DFT results

1. Bi<sub>3</sub>Tl on amorphous HfO<sub>2</sub>: DFT (r2SCAN) (remark: a learned potential made the glass) metal work function after separation from the dielectric 3.684 eV, rigid work of separation 0.329 J m-2
2. CaTl on amorphous HfO2: DFT (r2SCAN) (remark: a learned potential made the glass) metal work function after separation from the dielectric 2.816 eV, rigid work of separation 2.308 J m-2
3. largely disordered Tl on amorphous Al2O3 with 7 O/nm² between them: DFT (r2SCAN) (remark: a learned potential made the glass) metal work function after separation from the dielectric 4.044 eV
4. Al<sub>3</sub>Sb on amorphous HfSiO<sub>4</sub>: DFT (r2SCAN) (remark: a learned potential made the glass) metal work function after separation from the dielectric 4.315 eV, rigid work of separation 1.126 J m-2
5. crystalline Ag<sub>3</sub>Ti on amorphous Al<sub>2</sub>O<sub>3</sub>: DFT (r2SCAN) (remark: a learned potential made the glass) metal work function after separation from the dielectric 3.950 eV, rigid work of separation 1.907 J m-2
6. crystalline HfZrC<sub>2</sub> on amorphous Al<sub>2</sub>O<sub>3</sub>: DFT (r2SCAN) (remark: a learned potential made the glass) metal work function after separation from the dielectric 3.955 eV, rigid work of separation 1.638 J m-2
7. largely disordered Al<sub>3</sub>Ru on amorphous Al<sub>2</sub>O<sub>3</sub>, with 7 interfacial O atoms per nm²: DFT (r2SCAN) (remark: a learned potential made the glass) metal work function after separation from the dielectric 4.654 eV
8. crystalline Hf<sub>3</sub>TaC<sub>4</sub> on amorphous ZrO<sub>2</sub>, with 4.5 interfacial O atoms per nm²: DFT (r2SCAN) (remark: a learned potential made the glass) metal work function after separation from the dielectric 4.862 eV
9. NiPb on amorphous HfSiO4: DFT (r2SCAN) (remark: a learned potential made the glass) metal work function after separation from the dielectric 3.915 eV, rigid work of separation 0.148 J m-2
10. crystalline V<sub>3</sub>HfC<sub>4</sub> on amorphous HfSiO<sub>4</sub>, with 2 interfacial O atoms per nm²: DFT (r2SCAN) (remark: a learned potential made the glass) metal work function after separation from the dielectric 4.951 eV, rigid work of separation 1.803 J m-2
11. Zr<sub>3</sub>Ru on amorphous HfSiO<sub>4</sub>: DFT (r2SCAN) (remark: a learned potential made the glass) metal work function after separation from the dielectric 3.193 eV, rigid work of separation 2.884 J m-2
12. InW on amorphous HfO<sub>2</sub>: DFT (r2SCAN) (remark: a learned potential made the glass) metal work function after separation from the dielectric 4.213 eV, rigid work of separation 0.722 J m-2
13. crystalline TiN on amorphous Al<sub>2</sub>O<sub>3</sub>, with 4.5 interfacial O atoms per nm²: DFT (r2SCAN) (remark: a learned potential made the glass) metal work function after separation from the dielectric 6.079 eV
14. MoZn on amorphous HfSiO4: DFT (r2SCAN) (remark: a learned potential made the glass) metal work function after separation from the dielectric 4.022 eV, rigid work of separation 0.673 J m-2
15. Ru3Pb on amorphous HfO2: DFT (r2SCAN) (remark: a learned potential made the glass) metal work function after separation from the dielectric 4.150 eV, rigid work of separation 0.281 J m-2
16. crystalline HfNbC<sub>2</sub> on amorphous Al<sub>2</sub>O<sub>3</sub>, with 4.5 interfacial O atoms per nm²: DFT (r2SCAN) (remark: a learned potential made the glass) metal work function after separation from the dielectric 4.790 eV
17. crystalline Ta<sub>3</sub>Ir on amorphous HfO<sub>2</sub>, with 4.5 interfacial O atoms per nm²: DFT (r2SCAN) (remark: a learned potential made the glass) metal work function after separation from the dielectric 4.918 eV, rigid work of separation 3.205 J m-2
18. BaTa on amorphous HfSiO4: DFT (r2SCAN) (remark: a learned potential made the glass) metal work function after separation from the dielectric 2.290 eV, rigid work of separation 2.152 J m-2
19. crystalline PdTi on amorphous Al<sub>2</sub>O<sub>3</sub>, with 2 interfacial O atoms per nm²: DFT (r2SCAN) (remark: a learned potential made the glass) metal work function after separation from the dielectric 4.238 eV, rigid work of separation 3.506 J m-2
20. Tl<sub>3</sub>Mg on amorphous HfO<sub>2</sub>: DFT (r2SCAN) (remark: a learned potential made the glass) metal work function after separation from the dielectric 3.537 eV, rigid work of separation 0.980 J m-2
21. crystalline Nb3W on amorphous HfO2 with 2 O/nm² between them: DFT (r2SCAN) (remark: a learned potential made the glass) metal work function after separation from the dielectric 4.678 eV, rigid work of separation 3.231 J m-2
22. crystalline Ti3ZrN4 on amorphous ZrO2 with 4.5 O/nm² between them: DFT (r2SCAN) (remark: a learned potential made the glass) metal work function after separation from the dielectric 5.611 eV
23. largely disordered BeTi on amorphous HfSiO<sub>4</sub>, with 4.5 interfacial O atoms per nm²: DFT (r2SCAN) (remark: a learned potential made the glass) metal work function after separation from the dielectric 3.676 eV
24. crystalline RuTi on amorphous ZrO2 with 4.5 O/nm² between them: DFT (r2SCAN) (remark: a learned potential made the glass) metal work function after separation from the dielectric 4.571 eV, rigid work of separation 3.978 J m-2